Calculated properties

a (40-1)-oriented ZrCu2Te3 surface in C2/m was studied in r2SCAN meta-GGA, where its E_surf equals 0.23 J/m². a (001)-oriented Ir14Ni surface in P42/mnm (no spin) was studied in r2SCAN meta-GGA (remark: perhaps lowered by a distortion), where its E_surf equals 1.66 J/m². The (11-20) surface of LiGaGe in P63mc was studied in r2SCAN meta-GGA, where its E_surf equals 0.79 J/m². Within r2SCAN meta-GGA, the (103) surface of Sr5Si3 in I4/mcm is found to have an E_surf of 0.75 J/m². a (01-18)-oriented MgB9N surface in R-3m was studied in r2SCAN meta-GGA, where its E_surf equals 3.11 J/m². a (011)-oriented Ga20InLa11O48 surface in F222 was studied in r2SCAN meta-GGA (remark: may be polar), where its E_surf equals 1.69 J/m². Within r2SCAN meta-GGA, a (110)-oriented Rh2ScLu surface in Fm-3m is found to have an E_surf of 1.69 J/m². Within r2SCAN+U, a (010)-oriented manganese tungsten oxide surface in P2/c is found to have an E_surf of 0.53 J/m². Within r2SCAN meta-GGA, a (213)-oriented chalcopyrite zinc tin diarsenide surface is found to have an E_surf of 0.78 J/m². Within r2SCAN meta-GGA, a (331)-oriented CoMg surface in Fd-3m is found to have an E_surf of 1.36 J/m². Within r2SCAN meta-GGA, a (111)-oriented VTa4Si3 surface in I4/mcm is found to have an E_surf of 2.61 J/m². a (11-1)-oriented Pt8Ba8Te8SeO47 surface in P1 was studied in r2SCAN meta-GGA (remark: may be polar), where its E_surf equals 0.98 J/m². The (110) surface of Sr23BeHf4O32 in Cmmm was studied in r2SCAN meta-GGA, where its E_surf equals 0.57 J/m². Within DFT-LDA, a (102)-oriented Nb3N surface in Pnma is found to have an E_surf of 2.70 J/m². a (111)-oriented strontium disilicide surface in Pnma was studied in r2SCAN+rVV10, where its E_surf equals 0.74 J/m². a (21-31)-oriented GaCoTh surface in P-62m (no spin) was studied in r2SCAN meta-GGA, where its E_surf equals 1.45 J/m². Within r2SCAN+rVV10, the (131) surface of Zr3GaO in Cmcm is found to have an E_surf of 2.02 J/m². Within r2SCAN meta-GGA, the (110) surface of Au2CdSn in Pm is found to have an E_surf of 0.55 J/m². The (213) surface of potassium tetraperoxotantalate(V) in I-42m was studied in r2SCAN meta-GGA (remark: may be polar), where its E_surf equals 0.45 J/m². Within r2SCAN+rVV10, a (103)-oriented anti-Ruddlesden–Popper Ca4As2O surface in I4/mmm is found to have an E_surf of 1.07 J/m². Within r2SCAN meta-GGA, the (011) surface of Sm3SbO7 in Cmcm is found to have an E_surf of 1.04 J/m². Within r2SCAN meta-GGA, a (10-10)-oriented In2AuNi surface in P-3m1 (no spin) is found to have an E_surf of 0.85 J/m². The (110) surface of double perovskite Sr2AlTaO6 in Fm-3m was studied in r2SCAN meta-GGA, where its E_surf equals 1.65 J/m². The (100) surface of MnAl2Si in P42/mnm (no spin) was studied in r2SCAN meta-GGA, where its E_surf equals 2.05 J/m².